Simulation summary

MACE-MPA-0 (machine-learned potential) predicts that Sr2SbNbO6 [Pmm2] (remark: doubtful: it relaxed to a cell whose proportions differ from the given one's by over 8%) has a ΔHf of -2.53 eV per atom.
SevenNet-l3i5 (machine-learned potential) predicts that Ge2SeSO6 [Pm] (remark: doubtful: it relaxed to a cell whose proportions differ from the given one's by over 8%) has a ΔHf of -1.01 eV per atom.
WC gives aluminum niobate [P2/c] a ΔHf of -2.92 eV per atom.
rSCAN predicts that magnesium zirconium tin oxide (Mg2ZrSnO6) [Fm-3m] has a ΔHf of -2.26 eV per atom.
PBEsol predicts that Ge3Sn [P-6m2] has a ΔHf of 0.05 eV per atom.
PBE gives scandium magnesium germanide (ScMgGe) [P63/mmc] a ΔHf of -0.47 eV per atom.
LDA predicts that hafnium tantalum niobium nitride (HfTa2NbN4) [P3m1] (ordered, space group P3m1, 10% unlike pairs) (remark: doubtful: it includes the strain energy of another functional's geometry) has a ΔHf of -1.66 eV per atom.
PET-OMat-S (machine-learned potential) gives magnesium antimonide (MgSb2) [Amm2] a ΔHf of -0.01 eV per atom.
BLYP gives TiCrS2 [P-3m1] a ΔHf of -1.01 eV per atom.
PBEsol gives TlGaSSe [P4/mmm] (remark: doubtful: it includes the strain energy of another functional's geometry) a ΔHf of -0.27 eV per atom.
SCAN predicts that ordered Si0.5Ge0.5 [P3m1] has a ΔHf of 0.04 eV per atom.
PET-OMat-S (machine-learned potential) predicts that ordered AgCl0.5Br0.5 [Amm2] (remark: doubtful: it relaxed to a cell whose proportions differ from the given one's by over 8%) has a ΔHf of -0.47 eV per atom.
PBE gives nickel germanide [P63/mmc] a ΔHf of -0.28 eV per atom.
LDA gives Si7Ge4Sn3 [Cm] (remark: doubtful: it includes the strain energy of another functional's geometry) a ΔHf of 0.09 eV per atom.
r2SCAN gives intermetallic TiMoCo6 [P-6m2] a ΔHf of 0.01 eV per atom.
PBE gives intermetallic Tm6Co2Sn [Immm] a ΔHf of -0.36 eV per atom.